## Pt4Ru (No. 139), neutral vacant Pt site (VPt) (next to 8 Pt and 4 Ru), 25-atom cell, Pt-rich
PW91 results
remark: doubtful: it includes the strain energy of another functional's geometry
formation energy: 1.6 eV